Simulation summary

Q: What does RPA@r2SCAN give for Sc4PN3 (space group Pm-3m) (remark: doubtful: the cell and its end members may not have kept one structure)?
A: The energy of mixing from ScN and ScP in the Fm-3m structure is 384.2 meV/atom.